DFT results

- InxAl1−xN (x = 0.0625)/AlxGa1−xN (x = 0.625) heterojunction, (0001) orientation, at the in-plane lattice constant of GaN: HSE06 with spin–orbit coupling barrier height for electrons going from In0.0625Al0.9375N to Al0.625Ga0.375N -0.239 eV, calculated E_g(In0.0625Al0.9375N) 4.72 eV, calculated E_g(Al0.625Ga0.375N) 4.31 eV
- HgxMg1−xS (x = 0.0625)/ZnSe heterojunction, (001) orientation, at the in-plane lattice constant of ZnSe: HSE06 with spin–orbit coupling barrier height for electrons going from Hg0.0625Mg0.9375S to ZnSe -0.145 eV, barrier height for holes going from Hg0.0625Mg0.9375S to ZnSe -1.34 eV, calculated E_g(Hg0.0625Mg0.9375S) 3.81 eV, calculated E_g(ZnSe) 2.32 eV
- Zn0.5625Cd0.25Mg0.1875Te/CdSe1−xTex (x = 0.125) heterojunction, (001) orientation, at the in-plane lattice constant of GaSb: HSE06 with spin–orbit coupling barrier height for electrons going from Zn0.5625Cd0.25Mg0.1875Te to CdSe0.875Te0.125 -1.16 eV, barrier height for holes going from Zn0.5625Cd0.25Mg0.1875Te to CdSe0.875Te0.125 0.514 eV, calculated E_g(Zn0.5625Cd0.25Mg0.1875Te) 1.88 eV, calculated E_g(CdSe0.875Te0.125) 1.23 eV
- β-Ga2O3/β-(AlxGa1−x)2O3 (x = 0.375) heterojunction, (001) orientation, at the in-plane lattice constant of β-AlIn0.25Ga0.75O3: a dielectric-dependent hybrid with spin–orbit coupling barrier height for electrons going from β-Ga2O3 to β-Al0.75Ga1.25O3 0.647 eV, calculated E_g(β-Ga2O3) 5.10 eV, calculated E_g(β-Al0.75Ga1.25O3) 5.80 eV
- InxAl1−xN (x = 0.25)/AlN heterojunction, (0001) orientation, at the in-plane lattice constant of Al0.0625Ga0.9375N: HSE06 with spin–orbit coupling barrier height for electrons going from In0.25Al0.75N to AlN 1.26 eV, calculated E_g(In0.25Al0.75N) 3.57 eV, calculated E_g(AlN) 5.11 eV
- In0.1875Al0.125Ga0.6875As/Al0.0625Ga0.9375As0.8125P0.1875 heterojunction, (001) orientation, at the in-plane lattice constant of GaAs: HSE06 with spin–orbit coupling barrier height for electrons going from In0.1875Al0.125Ga0.6875As to Al0.0625Ga0.9375As0.8125P0.1875 0.189 eV, barrier height for holes going from In0.1875Al0.125Ga0.6875As to Al0.0625Ga0.9375As0.8125P0.1875 0.106 eV, calculated E_g(In0.1875Al0.125Ga0.6875As) 1.23 eV, calculated E_g(Al0.0625Ga0.9375As0.8125P0.1875) 1.52 eV
- AlAs1−xPx (x = 0.9375)/InxGa1−xP (x = 0.25) heterojunction, (110) orientation, at the in-plane lattice constant of GaAs: HSE06 with spin–orbit coupling barrier height for electrons going from AlAs0.0625P0.9375 to In0.25Ga0.75P 0.334 eV, barrier height for holes going from AlAs0.0625P0.9375 to In0.25Ga0.75P -0.453 eV, calculated E_g(AlAs0.0625P0.9375) 2.02 eV, calculated E_g(In0.25Ga0.75P) 1.90 eV
- InxAl1−xAs (x = 0.0625)/GaAs heterojunction, (001) orientation, at the in-plane lattice constant of Al0.625Ga0.375As: HSE06 with spin–orbit coupling barrier height for electrons going from In0.0625Al0.9375As to GaAs -0.139 eV, barrier height for holes going from In0.0625Al0.9375As to GaAs -0.515 eV, calculated E_g(In0.0625Al0.9375As) 1.94 eV, calculated E_g(GaAs) 1.28 eV
- Al0.25Ga0.75As0.5P0.5/In0.125Al0.1875Ga0.6875As heterojunction, (001) orientation, at the in-plane lattice constant of GaAs: HSE06 with spin–orbit coupling barrier height for electrons going from Al0.25Ga0.75As0.5P0.5 to In0.125Al0.1875Ga0.6875As -0.176 eV, barrier height for holes going from Al0.25Ga0.75As0.5P0.5 to In0.125Al0.1875Ga0.6875As -0.248 eV, calculated E_g(Al0.25Ga0.75As0.5P0.5) 1.81 eV, calculated E_g(In0.125Al0.1875Ga0.6875As) 1.38 eV
- ZnS1−xTex (x = 0.9375)/In0.125Al0.875P0.1875Sb0.8125 heterojunction, (110) orientation, at the in-plane lattice constant of GaAs0.125Sb0.875: HSE06 with spin–orbit coupling (remark: this method failed a lab check: barrier for electrons) barrier height for electrons going from ZnS0.0625Te0.9375 to In0.125Al0.875P0.1875Sb0.8125 -0.159 eV
- KNbO3/KTaO3 heterojunction, (001) orientation, at the in-plane lattice constant of KTaO3: a dielectric-dependent hybrid with spin–orbit coupling (remark: this method failed a lab check: barrier for electrons) barrier height for electrons going from KNbO3 to KTaO3 0.663 eV
- Al0.125Ga0.875As0.9375P0.0625/AlAs heterojunction, (001) orientation, at the in-plane lattice constant of GaAs: HSE06 with spin–orbit coupling barrier height for electrons going from Al0.125Ga0.875As0.9375P0.0625 to AlAs -0.0116 eV, barrier height for holes going from Al0.125Ga0.875As0.9375P0.0625 to AlAs 0.492 eV, calculated E_g(Al0.125Ga0.875As0.9375P0.0625) 1.49 eV, calculated E_g(AlAs) 1.97 eV
- ZnSe/Si1−xGex (x = 0.96875) heterojunction, (110) orientation, at the in-plane lattice constant of GaAs: HSE06 with spin–orbit coupling (remark: this method failed a lab check: barrier for electrons) barrier height for electrons going from ZnSe to Si0.03125Ge0.96875 -0.0414 eV
- InP/MgS0.5Se0.1875Te0.3125 heterojunction, (110) orientation, at the in-plane lattice constant of InP: HSE06 with spin–orbit coupling (remark: this method failed a lab check: barrier for electrons) barrier height for electrons going from InP to MgS0.5Se0.1875Te0.3125 0.855 eV
- Si1−xGex (x = 0.75)/Si0.5Ge0.375Sn0.125 heterojunction, (001) orientation, at the in-plane lattice constant of Ge: HSE06 with spin–orbit coupling barrier height for electrons going from Si0.25Ge0.75 to Si0.5Ge0.375Sn0.125 -0.0790 eV, barrier height for holes going from Si0.25Ge0.75 to Si0.5Ge0.375Sn0.125 0.104 eV, calculated E_g(Si0.25Ge0.75) 0.788 eV, calculated E_g(Si0.5Ge0.375Sn0.125) 0.813 eV
- GaAs1−xPx (x = 0.125)/AlxGa1−xAs (x = 0.9375) heterojunction, (001) orientation, at the in-plane lattice constant of GaAs: HSE06 with spin–orbit coupling barrier height for electrons going from GaAs0.875P0.125 to Al0.9375Ga0.0625As 0.0530 eV, barrier height for holes going from GaAs0.875P0.125 to Al0.9375Ga0.0625As 0.514 eV, calculated E_g(GaAs0.875P0.125) 1.40 eV, calculated E_g(Al0.9375Ga0.0625As) 1.97 eV